{"formula": "half-Heusler HfCoBi", "sg": "F-43m", "xc": "DFT (r2SCAN)", "powder SHG coefficient [pm/V]": 115, "largest second-harmonic generation d coefficient for all-parallel polarisations [pm/V]": 157, "refractive index (RI)": 4.267, "Miller δ [pm/V]": 0.023}
{"formula": "Li3TaO4", "sg": "P2/c", "xc": "DFT (r2SCAN)", "average frequency weighted by the Li partial VDOS [cm⁻¹]": 347, "average frequency weighted by the Ta partial VDOS [cm⁻¹]": 178, "average frequency weighted by the O partial VDOS [cm⁻¹]": 449}
{"formula": "Hf₅Te₄", "sg": "No. 87", "xc": "DFT (r2SCAN)", "thermal pressure slope ∂Pth/∂T along a at 300 K [MPa/K]": 2.7, "compressive thermal stress along b per unit temperature rise in a fixed cell at 300 K [MPa/K]": 2.7, "temperature derivative of thermal pressure in the c direction at 300 K [MPa/K]": 2.8}
{"formula": "Bi₂PdO₄", "sg": "No. 130", "xc": "DFT (r2SCAN)", "remark": "may be too low, without LO-TO splitting", "phonon cutoff frequency [cm⁻¹]": 604}
{"formula": "NaCl-type LaSb", "xc": "r2SCAN+rVV10", "rms vibrational amplitude of lanthanum along a single axis at T = 0 K [angstrom]": 0.036, "rms vibrational amplitude of antimony along a single axis at T = 0 K [angstrom]": 0.038}
{"formula": "SrBiGaO₄", "sg": "No. 63", "case": "free holes", "xc": "HSE06 + spin-orbit coupling", "S (300 K, doping 1e+18 cm⁻³) [μV K⁻¹]": 611, "S (300 K, doping 1e+19 cm⁻³) [μV K⁻¹]": 414, "S (300 K, doping 1e+20 cm⁻³) [μV K⁻¹]": 227, "S (300 K, doping 1e+21 cm⁻³) [μV K⁻¹]": 94}
{"formula": "BaZnMnTe₃", "sg": "No. 63", "xc": "r2SCAN+rVV10 and PBEsol+U", "frequency of the strongest IR mode [cm⁻¹]": 103, "intensity of the strongest IR band [km/mol]": 330, "total infrared absorption intensity [km/mol]": 1151, "frequency of the highest polar LO mode [cm⁻¹]": 197}
{"formula": "ScAl₃C₃", "sg": "No. 194", "case": "CB electrons", "xc": "HSE06 + spin-orbit coupling", "highest power factor normalised by the relaxation time at 300 K [×10¹⁰ W/(m K² s)]": 12, "highest power factor normalised by the relaxation time at 600 K [×10¹⁰ W/(m K² s)]": 34, "highest power factor normalised by the relaxation time at 900 K [×10¹⁰ W/(m K² s)]": 61}
{"formula": "MgB12C2", "sg": "C2/c", "case": "electrons", "xc": "r2SCAN + spin-orbit coupling", "max. power factor/τ (Seebeck magnitude ≥ 100 μV/K, T = 300 K) [×10¹⁰ W/(m K² s)]": 6.9}
{"formula": "GaP", "xc": "DFT (r2SCAN)", "remark": "signs depend on the cell's orientation", "r41 [pm/V]": -1.40}
{"formula": "rutile-type MnF₂", "case": "temp. 300 K", "xc": "r2SCAN+U", "lattice contribution to the thermal conductivity parallel to a [W/mK]": 6.3, "b-direction phonon thermal conductivity kph [W/mK]": 6.3, "κph ∥ c [W/mK]": 9.0, "experiment": "thermal conductivity = 7.7 W/(m K) (single crystal, along a, 300 K)"}
{"formula": "Cd₃ZnTe₄", "sg": "No. 215", "xc": "DFT (r2SCAN)", "temperature derivative of the conduction band minimum energy at 300 K without thermal expansion [meV/K]": -0.13, "zero-point shift ΔE_CBM excluding lattice expansion [meV]": -14, "conduction band edge shift at 300 K (fixed lattice) [meV]": -46}